First-principles data

When W substituting for Si at the coincidence interface of tetragonal WSi2(110) with Ti-terminated TiN(111) (one antisite atom per 0.71 nm², matched at 4:9 surface cells, rotated by 0.2°, TiN strained by 1.2% and 0.4%) is calculated with DFT-r2SCAN (remark: this method missed its lab check; an idealized interface, with no sites tried inside the TiN; the conductor would break within itself first), the Rice–Wang ΔW$_{sep}$ per antisite atom (WSi$_{2}$ fracture surface, < 0 embrittling) is -0.97 eV and the change in the work of separation per unit area for an antisite atom on the WSi$_{2}$ fracture surface is -0.22 J m-2.

We ran B3LYP-D4/C-PCM with no outer waters on the aqueous species Cu(CH$_{2}$N$_{5}$)$_{2}$⁻ (linear, singlet, ligand bound by 2 ring N; ligand, in any protonation state: 5-aminotetrazolate) and found that its bond distance d(N–H) for the H with the most positive atomic charge is 1.017 Å, its zero-point energy (ZPE) is 277.6 kJ mol⁻¹ and its coordination number of the Cu center is 2.

We ran r²SCAN+rVV10 on a shorted HfO$_{2}$-based FeCAP (Pca21 phase, (111) orientation) with CoSi$_{2}$(111) electrodes terminated by silicon (6 cation planes thick, fluorite-type CoSi2 strained to fit the film, abrupt single-domain model, polarization counted from cubic fluorite, planes counted from the interface that the polarization points away from) (remark: not checked against measurements; the electrode is strained by up to 5.3%) and found that its mean net Bader charge on the cations of cation layer 1 is 2.59 e, its mean net Bader charge on the cations of cation layer 2 is 2.66 e, its mean net Bader charge on the cations of cation layer 3 is 2.66 e, its mean net Bader charge on the cations of cation layer 4 is 2.66 e, its mean net Bader charge on the cations of cation layer 5 is 2.66 e and its mean net Bader charge on the cations of cation layer 6 is 2.56 e.

We ran r²SCAN ΔSCF on an In atom (neighbours O at 2.00, 2.03, 2.15 and 2.20 Å; nearest metal Zn at 3.11 Å; 2.33 Å from the defect) at an O vacancy (charge +2; the missing O was bonded to 1 In, 1 Ga and 1 Zn; nearest metals In at 2.3 Å, Zn at 2.4 Å, Ga at 2.8 Å, In at 3.1 Å and Ga at 3.4 Å) in amorphous InGaZnO$_{4}$ with a low mass density of 5.24 g cm⁻³ (remark: not checked against measurements; a learned potential made the glass; without the cell's charged background, about 0.2 eV higher per unit of positive charge) and found that its XPS chemical shift ΔE$_{b}$ of the In 3d level relative to its mean in the defect-free film is 1.18 eV.

When B_ad on Co(0001) is calculated with optB88-vdW//rev-vdW-DF2 (remark: the same calculation in rev-vdW-DF2 missed its lab check), the formation energy relative to BH$_{3}$(g) and H$_{2}$(g) is -0.33 eV.

We ran ωB97M-V//ωB97X-D3(BJ) on gas-phase fragmentation of the GaI⁻ anion to Ga⁻ and atomic I (remark: not checked against measurements; an atom's spin-orbit lowering may be too small) and found that its ΔE$_{diss}$(0 K) is 3.65 eV.

When an O atom (neighbours Ga at 1.87 Å (which has 4 O), Ga at 1.88 Å (4 O), Ga at 2.04 Å (5 O)) in amorphous InGaZnO_x (In/Ga/Zn molar ratio 1/3/2) (quenched sample no. 2, free of defects, convolved with a 1 eV broadening function, energies calibrated on the observed peak of ZnO) is calculated with r²SCAN with a full core hole (remark: not checked against measurements; a learned potential made the glass), the X-ray absorption cross-section σ at O K-edge peak 1 of 2 is 1.61 Mb and the O K-edge XAS peak cross-section (peak 2 of 2) is 0.48 Mb.

We ran PBE0-D3(BJ)//ωB97X-D3(BJ) on gas-phase HfCl$_{4}$⁺ production via e⁻ + HfCl$_{4}$(AsH$_{3}$) → HfCl$_{4}$⁺ + AsH$_{3}$ + 2e⁻ (remark: not checked against measurements) and found that its thermodynamic threshold energy at 0 K is 11.56 eV.

When the Σ17 (410)[001] symmetric tilt grain boundary in L12 Al3Sc is calculated with LAK + Landauer transport (remark: the same calculation in r2SCAN missed its lab check on pure metals' clean boundaries), the RA is 1.89 fΩ m², the average electron reflection coefficient is 52.2 % and the area-normalised Landauer conductance, G/A is 0.2764 ×10¹⁵ S/m².

When the elementary step *RhO(Me-amd) → *RhO + *Me-amd on Rh(111) (Me-amd: N,N'-dimethylacetamidinate) is calculated with optB88-vdW//rev-vdW-DF2 (remark: the same calculation in rev-vdW-DF2 missed its lab check), the barrier height from the adsorbed reactant to the transition state is 0.60 eV.

We ran r²SCAN ΔSCF on r²SCAN+rVV10 geometries on a surface Hf atom (bonded to 6 O, and to Cl of the adsorbate; 1.4 Å below the adsorbate-free surface's top heavy atom; one of 3 alike) beside the adsorbed product of the step HfCl4 → HfCl3* + Cl* on pristine monoclinic HfO$_{2}$($\bar{1}$11) (at a coverage of 0.76/nm²) (remark: its lab check passed, but had no case like this; the product may have lower forms; less sure for a transition metal in a compound) and found that its E$_{B}$(Hf 4f7/2) − E$_{B}$(substrate Hf 4f7/2) is 0.09 eV, its Hf 4f7/2 core-level shift excluding final-state screening, relative to the same line of the substrate is 0.07 eV and its core-hole screening contribution to the Hf 4f7/2 BE shift relative to the substrate signal is 0.02 eV.

We ran r²SCAN ΔSCF on an In atom (with a share of the trapped electrons; neighbours O at 2.14, 2.19, 2.25 and 2.64 Å; nearest metal Zn at 2.62 Å; 3.21 Å from the defect) at interstitial H (charge -1; as a hydroxyl; nearest metals In at 2.6 Å, In at 2.8 Å, In at 2.9 Å, Ga at 3.0 Å and In at 3.1 Å) in amorphous InGaZnO_x (In/Ga/Zn molar ratio 2/2/1) (remark: not checked against measurements; a learned potential made the glass; the structure isn't a minimum in HSE06; metals trap two of the electrons, and in HSE06 such forms are almost never as stable as charge +1; includes a lasting rearrangement of the glass; without the cell's charged background, about 0.2 eV higher per unit of positive charge) and found that its XPS chemical shift ΔE$_{b}$ of the In 3d level relative to its mean in the defect-free film is -0.26 eV.

We ran r²SCAN+rVV10//rev-vdW-DF2 on an adlayer of HfCp on Hf/N-terminated HfN(100) (1.03 nm² cell) (remark: not checked against measurements; may be too high, as it was run without spin) and found that its mean energy of formation per adsorbate from Hf(s), CH$_{4}$(g) and H$_{2}$(g) at 3.9 per nm² is 4.49 eV.

When the Li + Fe system (two neutral atoms in free space) (lowest electronic state found, classical scattering, repulsive part of the potential, vs. center-of-mass energy) is calculated with scalar-relativistic LDA (remark: not checked against measurements), the momentum transfer cross-section σ$_{mt}$ at a collision energy of 100 eV is 1.42 Å², the momentum transfer cross-section σ$_{mt}$ at a collision energy of 300 eV is 0.722 Å², the momentum transfer cross-section σ$_{mt}$ at a collision energy of 1000 eV is 0.297 Å² and the momentum transfer cross-section σ$_{mt}$ at a collision energy of 3000 eV is 0.113 Å².

When an O vacancy (charge 0; 2.5 Å into the amorphous SiO2 from the interface; nearest its centre are Si at 1.3 Å, Si at 1.5 Å and O at 2.1 Å) in a stack of SiO2 on Si(110) is calculated with PBEsol on HSE06 geometries (remark: atoms' shifts narrowly missed their lab check; one small model of the interface), the defect-induced Si 2p BE shift in the initial-state approximation (one atom, 1.3 Å from the defect center) is -0.32 eV, the defect-induced Si 2p BE shift in the initial-state approximation (one atom, 1.5 Å from the defect center) is -0.35 eV, the defect-induced O 1s BE shift in the initial-state approximation (one atom, 2.1 Å from the defect center) is 0.01 eV, the defect-induced O 1s BE shift in the initial-state approximation (one atom, 2.3 Å from the defect center) is 0.02 eV, the defect-induced O 1s BE shift without final-state effects (mean of 2 atoms 2.5 Å from the defect center) is -0.01 eV and the defect-induced O 1s BE shift in the initial-state approximation (one atom, 2.6 Å from the defect center) is -0.01 eV.

We ran PBE0-D3(BJ)//ωB97X-D3(BJ) on the gas-phase abstraction Mo(PhEt)2 + H → Mo(cyclo[C(CH2CH2)CHCHCHCHCH])(PhEt) + H2 (PhEt: ethylbenzene) (remark: the same calculation in ωB97M-V missed its lab check on activation energies) and found that its activation enthalpy ΔH‡ at 298 K for the doublet pathway from isolated reactants is 31.2 kJ mol⁻¹.

We ran DD-r²SCAN on a defect pair of a vacancy on the Al sublattice and H at an interstitial site ($\mathrm{V_{Al}}$–$\mathrm{H_{i}}$) in θ-Al$_{2}$O$_{3}$ (ground-state configuration in each charge state) (remark: not checked against measurements) and found that its relaxation volume in charge state 0 is -0.7 Å3.

We ran HISS on an O vacancy with added H near the interface of amorphous Al2O3 on β-Ga2O3(-201) (1.1 Å into the β-Ga2O3 from interface 1) (remark: one site in one model; the passivant doesn't stay bonded at the defect; its depth differs with its charge; not checked against measurements) and found that its binding energy (positive if bound) relative to a free H atom (Fermi level at the VBM of β-Ga2O3) is 6.11 eV and its binding energy (positive if bound) relative to a free H atom (Fermi level at mid-gap of β-Ga2O3) is 3.43 eV.

We ran DFT-HSE06 on a stack of HfO2 on Ga-terminated GaAs(001) (interface 2, the lower cation-terminated (001) face of GaAs against HfO2) (remark: one small model of the interface; this method missed its lab check) and found that its height of the GaAs valence band maximum above that of amorphous HfO$_{2}$ is 2.20 eV and its conduction-band discontinuity ΔE$_{c}$, amorphous HfO$_{2}$ minus GaAs is 2.11 eV.

When [Ru(H$_{2}$O)$_{6}$]³⁺ + C$_{2}$H$_{4}$N$_{4}$ ⇌ [Ru(C$_{2}$H$_{4}$N$_{4}$)(H$_{2}$O)$_{5}$]³⁺ + H$_{2}$O in water (ligand, in any protonation state: 3-amino-1,2,4-triazole) is calculated with ωB97M-V/C-PCM//B3LYP-D4 with no outer waters (remark: the same calculation in ωB97M-V/SMD missed its lab check), the log10 of the association constant at 25 °C is 16.4.

We ran DFT-r2SCAN on a Ga atom (bonded to 5 O; 3.67 Å from the defect) at an O vacancy (charge +2; the missing O was bonded to 1 Ga and 3 Zn; nearest metals Zn at 2.2 Å, Zn at 2.4 Å, Ga at 2.7 Å, Zn at 2.9 Å and In at 3.5 Å) in amorphous In-Ga-Zn oxide (In:Ga:Zn = 1:2:1) (remark: not checked against measurements; a learned potential made the glass; without the cell's charged background, about 0.2 eV higher per unit of positive charge; with the core hole its sign may differ) and found that its initial-state Ga 1s core-level binding energy shift relative to the Ga average in the defect-free film is -0.29 eV and its defect-induced initial-state shift in the Ga 1s binding energy of the same atom is 0.00 eV.

We ran r²SCAN+rVV10//rev-vdW-DF2 on the reaction CH2CHCHCCCH2* → CH2CCCHCHCH* + H* on Al/Ir-terminated IrAl(110) (remark: the same calculation in rev-vdW-DF2 missed its lab check) and found that its barrier height from the adsorbed reactant to the transition state is 0.75 eV and its TS energy vs. gas-phase reactant is -3.29 eV.

We ran r²SCAN-D4//ωB97X-D3(BJ) on the gas-phase dissociative ionization e⁻ + SiMe3(NCO) → SiMe2(NCO) + CH3⁺ + 2 e⁻ (remark: not checked against measurements) and found that its thermodynamic threshold energy at 0 K is 13.80 eV.

We ran LC-ωPBE-D3(BJ)/SMD//B3LYP-D4 on the aqueous cleavage of the Si-N bond of Si(OSi(OH)3)(OH)2-NHSiH3 (a cluster model of nitride with silica on it) by HF2⁻ (1 M etchant, 3 more waters treated explicitly, associative channel) (remark: this method missed its lab check) and found that its G(reactant complex) − G(separated reactants) at 25 °C is 12.7 kJ mol⁻¹, its activation free energy from the separated reactants to the first transition state (Si–F bond formation) at 25 °C is 45.6 kJ mol⁻¹, its free-energy difference at 25 °C (first intermediate, an adduct, minus separated reactants) is 23.0 kJ mol⁻¹, its Gibbs free energy of TS2 (2 H transfers) relative to the separated reactants at 25 °C is 43.3 kJ mol⁻¹, its G$_{rel}$ of intermediate 2 (adduct, 25 °C, reference: reactants at infinite separation) is -10.5 kJ mol⁻¹ and its relative Gibbs energy of TS3 (Si-N scission, 25 °C, separated reactants = 0) is 4.7 kJ mol⁻¹.